| compound | symmetry | functional | remark | result |
|---|---|---|---|---|
| Rh-Zn-Al compound RhZn2Al | I4/mmm | DFT (r2SCAN) | - | electrons per atom (filled shells, Rh 4d) 8.7; band centre from the Fermi level (filled shells, Rh 4d) -2.84 eV; electrons per atom (filled shells, Zn 3d) 9.9; band centre from the Fermi level (filled shells, Zn 3d) -7.84 eV; electrons per atom (filled shells, Al 3p) 2.6; band centre from the Fermi level (filled shells, Al 3p) -4.55 eV |
| rubidium thallium lanthanum bromide (Rb2TlLaBr6) | P21/c | r2SCAN+rVV10 | - | field gradient Vzz (La) -1.50 ×10²¹ V/m²; field gradient's asymmetry (La) 0.83; quadrupole coupling size (La) 7.46 MHz; highest NQR line (La) 1.48 MHz |
| BP4S3Br3 | P21/m | r2SCAN+rVV10 shifted to the HSE06 gap | - | onset of direct absorption at 1 per μm 3.64 eV; calculated onset above band gap 0.13 eV; onset of direct absorption at 10 per μm 4.18 eV; direct absorption at 589 nm 0.00 per μm; efficiency of an ideal solar cell 0.5 μm thick by direct absorption 0.8 % |
| aluminum titanium nitride (Al3TiN4) | Pm-3m | DFT (r2SCAN) | - | colour CIELAB (L*) 24; colour CIELAB (a*) 6; colour CIELAB (b*) -27; colour CIELAB (C*) 28 |
| Sr-Sc-Pd-Sn compound Sr2ScPd4Sn3 | P-4m2 | DFT (r2SCAN) | metallic, and in good metals electrons carry most of the heat | bulk over shear modulus 3.64; longitudinal sound speed 3.92 km/s; transverse sound speed 1.76 km/s; mean sound speed 1.98 km/s; Debye temperature 207 K; minimum lattice thermal conductivity 0.51 W/(m K) |
| lithium protactinium hafnium selenide (Li4Pa3HfSe8) | R-3m | DFT (r2SCAN) | - | mean Bader basin volume (Li) 4.0 Å³; mean Bader basin volume (Pa) 22.2 Å³; mean Bader basin volume (Hf) 15.0 Å³; mean Bader basin volume (Se) 33.0 Å³ |
| MgLa2O2Se2 | P-4m2 | DFT (r2SCAN) | - | mean Bader basin volume (La) 19.9 Å³; mean Bader basin volume (Mg) 6.9 Å³; mean Bader basin volume (O) 13.2 Å³; mean Bader basin volume (Se) 39.9 Å³ |
| La-Mg-Ag-Zn compound La2MgAg4Zn3 | P-4m2 | DFT (r2SCAN) | - | volume 22 Å³ per atom |
| titanium niobium carbide (Ti3Nb2C4) | C2/m | DFT (r2SCAN) | - | interband ε2 (0.5 eV) 46; interband ε2 (0.75 eV) 31; interband ε2 (1 eV) 29; interband ε2 (1.25 eV) 24; interband ε2 (1.5 eV) 23; interband ε2 (2 eV) 22 |
| KCs3Sb2O5 | Cm | r2SCAN+rVV10 | - | formation energy -1.7 eV per atom |
| LiWSb2O8 | Cmmm | hybrid DFT (HSE06) | - | calculated least direct gap 0.55 eV |
| La2Pd4Ge3Bi | P-4m2 | DFT (r2SCAN) | - | electrons per atom (filled shells, Bi 6p) 3.2; band centre from the Fermi level (filled shells, Bi 6p) -3.59 eV |
| Pd-Zn-In-Ga compound PdZnInGa | I4mm | DFT (r2SCAN) | - | electrons per atom (filled shells, Pd 4d) 9.4; band centre from the Fermi level (filled shells, Pd 4d) -3.53 eV; electrons per atom (filled shells, Zn 3d) 10; band centre from the Fermi level (filled shells, Zn 3d) -7.74 eV; electrons per atom (filled shells, In 5s) 1.2; band centre from the Fermi level (filled shells, In 5s) -5.59 eV |
| Ca3AgAu4 | P4/mmm | DFT (r2SCAN) | - | wavelength (dip in reflectance) 700 nm; reflectance (dip in reflectance) 55 % |
| Ba2Si3O8 | P21/c | DFT (r2SCAN) | - | bulk modulus 64 GPa |
| magnesium manganese tin fluoride (MgMnSnF6) | P312 | r2SCAN+U | - | electrons per atom (filled shells, Mn 3d) 5.1; band centre from the valence band top (filled shells, Mn 3d) -2.09 eV; electrons per atom (filled shells, Sn 5s) 1.9; band centre from the valence band top (filled shells, Sn 5s) -3.76 eV; electrons per atom (filled shells, Sn 5p) 0.6; band centre from the valence band top (filled shells, Sn 5p) -5.34 eV |